reaction Rh(acac)(cod)* → Rh(cod)* + acac* on Rh(111) precovered with 10.2 H per nm², 1.57 nm² cell, acac: acetylacetonate, cod: 1,5-cyclooctadiene by harmonic transition-state theory on RPBE//rev-vdW-DF2 (remark: any barrier to entering the layer is left out; DFT didn't follow the whole path; may be too fast, as any rise to the separated fragments isn't counted) => common logarithm of the reaction probability per surface collision from the gas phase at 300 °C, layer blocking not included -18.1
GeH2F + H⁺ + 2e⁻ channel in the electron ionization of gas-phase GeH3F by CCSD(T)//ωB97X-D3(BJ) (remark: not checked against measurements) => thermochemical threshold at 0 K 17.23 eV
amorphous In-Zn oxide (In:Zn = 1:5), Zn atom (bonded to 4 O; 4.00 Å from the defect) at an O vacancy holding two H (charge +2; as one H on metal and a hydroxyl; the missing O was bonded to 1 In and 3 Zn; nearest metals Zn at 1.9 Å, Zn at 2.2 Å, In at 2.3 Å, Zn at 2.8 Å and Zn at 3.1 Å) by HSE06 on r²SCAN geometries (remark: such values missed their lab check; a learned potential made the glass) => ⁶⁷Zn quadrupole coupling constant (C_Q) 12.8 MHz
pristine (-111) facet of m-HfO2, one impact of a neutral 50 eV Ar atom, incident along the normal, aimed at a point 0.1 Å from the highest atom, which is O, on a line that passes 0.10 Å from O at the top and 1.82 Å from Hf 0.9 Å below the top, slab at 0 K, at the moment of the greatest force on the projectile by r²SCAN+rVV10 on r²SCAN geometries (remark: not checked against measurements; one trajectory, not a mean) => potential energy relative to the slab at rest and the projectile at infinity 23.03 eV
reaction of adsorbed SiI with adsorbed H to form adsorbed HI and adsorbed Si on Ni-terminated δ-Ni2Si(100) (unit cell with b < a < c) by harmonic transition-state theory on RPBE//rev-vdW-DF2 (remark: the surface itself rearranges; a lower path, on which other bonds change too, may exist) => lg(k_rev/s⁻¹) at 300 °C, site-normalised, unit coverages 7.8
4H-silicon carbide (P6_3mc), silicon–carbon divacancy (Vac_Si–Vac_C), kk configuration on the C and Si sublattices, M = 1 μ_B (q = -1) and 0 μ_B (q = -2), metastable structure at q = -2 by DD-r²SCAN (remark: such values missed their lab check) => vertical photoluminescence energy for electron capture at charge -1 0.58 eV, vertical excitation energy from the defect level to the CBM, initial charge state -2 1.32 eV, vertical optical emission energy, defect to valence band, charge -2 before capture 2.18 eV, vertical photoionization energy for hole emission from charge state -1 2.92 eV
free pair of neutral silver and tungsten atoms, lowest state found, referenced to the free atoms by scalar-relativistic Hartree-Fock (remark: not checked against measurements; lacks spin-orbit coupling, which matters here) => pair interaction energy at an interatomic distance of 1.1 Å 159.4 eV, pair interaction energy at an interatomic distance of 1.2 Å 102.9 eV, pair interaction energy at an interatomic distance of 1.3 Å 67.64 eV, pair interaction energy at an interatomic distance of 1.4 Å 45.25 eV, pair interaction energy at an interatomic distance of 1.5 Å 30.71 eV, pair interaction energy at an interatomic distance of 1.6 Å 20.90 eV
IGZO (InGaZnO4) (P2/m), O–Sn defect pair (O_i–Sn_Ga), Ga and Zn ordered in rows, charge 0, spin 1/2, about C1 symmetry, nucleus: O with 2 Zn at 1.98 Å, 1 O at 2.14 Å, 1 Ga at 2.21 Å and 1 Sn at 2.21 Å, part of the defect, 2.14 Å from the atom with the most spin by DFT-HSE06 (remark: this charge is never the stable one) => p-orbital spin population in the atom's PAW sphere 0.334 electrons
(101)-oriented alpha-cristobalite SiO2 with 4.9 Q3 Si-OH surface sites per nm², band of the symmetric Si-N stretch of N bonded to two C and Si (one mode per cell) at the reacting site after the step O-H* + SiMe2(NMe2)2 → O-SiMe(NMe2)2* + CH4, cell area 1.6 nm² by DFT-PBEsol (remark: the product may have lower forms) => average interatomic distance in the bonds that stretch 1.755 Å
bare monoclinic-phase ZrO2 (-111) substrate, F atom (in F5W; bonded to W; 1.3 Å above the adsorbate-free surface's top heavy atom) of reacted WF6 (split into F5W (on O and Zr) and F (on Zr)), coverage 0.75 × 10¹⁴ cm⁻² by PBEsol ΔSCF on r²SCAN+rVV10 geometries (remark: its lab check passed, but had no case like this; other products may be lower) => F 1s binding energy (referenced to the vacuum level of the adsorbate-free surface, calibrated to one measured line) 690.50 eV
cubic zinc-blende Al0.83Sc0.17N with 16.7% of the cations substituted by Lu, 0 GPa, Al32Sc8Lu8N48 quasirandom supercell, single configuration by DFT (LDA) (remark: not checked against measurements) => cell length a 4.533 Å
B2 NiAl (Pm-3m), Ga on Al's site by DFT-PBEsol (remark: not checked against measurements) => diagonal component of the isotropic elastic dipole tensor, P_11 = P_22 = P_33 (positive for lattice expansion) 0.2 eV
one W atom on free-standing monolayer 1H-MoS2 with O substituting both S atoms of one column by rev-vdW-DF2 on r²SCAN+rVV10 geometries (remark: not checked against measurements) => activation energy for penetration of the sheet from the site where it lands 3.55 eV
H-terminated Si(100)-(2×1), one H per surface dimer atom, reaction Si-H* + RuO4 → Si-(RuO4·H)*, 1.18 nm² supercell by optB88-vdW//r²SCAN+rVV10 (remark: not checked against measurements) => reaction energy before product desorption, relative to the separated reactants, with the surface annealed -2.85 eV
nickel disilicide (NiSi2) (Fm-3m), free-standing 0.72 nm thick (100) film, 5-layer slab, Si-terminated on both sides by PBEsol on rescaled r²SCAN geometries (remark: this method missed its lab check on elements' work functions) => work function Φ 4.96 eV
In-substituted SiGe (F-43m, 3.12% In occupancy on the Si site, 7.3×10²⁰ cm⁻³), ordered alloy supercell, periodic charge-neutral doping, pristine r2SCAN lattice constants, SOC not included by DFT-r2SCAN (remark: the same calculation in HSE06 missed its lab check) => optical (conductivity) effective mass of holes 0.326 m₀, unscreened Drude plasma energy 1.76 eV
SiCl3OC(CH3)(CHC(CH3)(O))* on Si-terminated PtSi(011) (b < a < c setting) by detailed balance with unit sticking on optB88-vdW//rev-vdW-DF2 (remark: the same calculation in rev-vdW-DF2 missed its lab check on binding energies; a lower, chelated state may have been missed) => base-10 logarithm of the desorption rate constant in s⁻¹ at 200 °C -9.0, base-10 logarithm of the desorption rate constant in s⁻¹ at 300 °C -4.1, base-10 logarithm of the desorption rate constant in s⁻¹ at 400 °C -0.7
N_O defect in amorphous In2O3, at an O site with original In–O bond lengths of 2.04, 2.05 and 2.10 Å by DFT-HSE06 (remark: a learned potential made the glass; not checked against measurements, and a related check on crystals missed; a single hole may be bound too weakly; one site in one model; may include the glass's own relaxation) => donor level (+/0) below E_c -0.21 eV, acceptor level (0/−) below E_c 0.38 eV, donor level (+/0) above E_v 2.34 eV, acceptor level (0/−) above E_v 1.76 eV
ZnSe (F-43m), Ca on Zn's site at the intrinsic stacking fault on (111), charge 0 by DFT-r2SCAN (remark: not checked against measurements) => E_seg at the site nearest the fault plane, negative for binding -0.095 eV, change in fault energy per 1% of sites, estimated for a dilute random solid solution -1.8 mJ/m²
polar orthorhombic ZrO2 containing Ce on 12.5% of the cation sites in a planar arrangement, adjacent cation planes normal to the b axis being filled in turn, stress-free Zr28Ce4O64 supercell, uniform polarization switching with interchange of the polar and nonpolar layers by r²SCAN+rVV10 => mean anion displacement relative to the cations 0.512 Å, effective charge of an anion over its travel -1.96 e
solid Ta(C8H5F3NO)(OiPr)4 (C8H5F3NO has SMILES [O-]C(=Cc1ccccn1)C(F)(F)F), molecular solid in P21/c, primitive cell of 4 formula units, assumed to pack like the corresponding niobium compound by rev-vdW-DF2 => average Ta-O bond distance 1.955 Å, average Ta-N bond distance 2.362 Å, shortest non-bonded F...H distance between molecules 2.40 Å, shortest non-bonded C...H distance between molecules 2.78 Å, shortest non-bonded O...H distance between molecules 2.52 Å, shortest non-bonded Ta...C distance between molecules 4.39 Å
SiCl2N(CH3)2 adsorbate on the Co/Si-terminated CoSi(100) facet by rev-vdW-DF2 => longest silicon-chlorine bond length in the adsorbate 2.24 Å
free pair of neutral cobalt and lead atoms, lowest unrestricted SCF solution located by scalar-relativistic Hartree-Fock (remark: unlike r2SCAN's) => net number of unpaired electrons at 1.3 Å 5, net number of unpaired electrons at 1.4 Å 5, net number of unpaired electrons at 1.5 Å 5, net number of unpaired electrons at 1.6 Å 5
gas-phase dissociative electron attachment e⁻ + SnH3Ph → SnH3⁻ + Ph by ωB97M-V//ωB97X-D3(BJ) (remark: not checked against measurements) => thermochemical threshold at 0 K 1.44 eV